Computed values

compound & system & functional & remark & result \\
\hline
a-SiO$_{2}$ (4.1 OH/nm²) & etch step (*O)3SiF + HCOOH(g) → (*O)2SiF(OCHO) + *OH (HCOOH breaking the Si-O back bond), attack on the 1.63 Å bond of the Si with pre-reaction bonds to F (1.59 Å) and O (1.60, 1.61, 1.63 Å), in a cell of 1.45 nm² & r²SCAN+rVV10 & one patch of a glass that a learned potential made; one site of one small amorphous model; the reference surface relaxed to a lower form; the surface is metastable, as it has a lower form & energy of the highest occupied state of the initial slab, referenced to vacuum -8.43 eV; E$_{LUMO}$ − E$_{vac}$ of the slab before reaction -2.01 eV; change in outward dipole moment per cell from the initial surface to the transition state -0.05 e Å \\
Si(111), with one H on each top Si atom & etch step (*Si)3Si• + CCl4(g) → (*Si)3SiCl + CCl3(g) (the dangling bond taking Cl from CCl4), 1.15 nm² cell & r²SCAN+rVV10 & its k-points omit Γ, so the gap may be too wide & energy of the highest occupied state of the initial slab, referenced to vacuum -5.06 eV; E$_{LUMO}$ − E$_{vac}$ of the slab before reaction -3.96 eV; E$_{HOMO}$ of the reacted slab (E$_{vac}$ = 0, any gas product removed) -5.25 eV; bottom of the slab's unoccupied states relative to vacuum at the end of the step, with any evolved gas removed -3.83 eV \\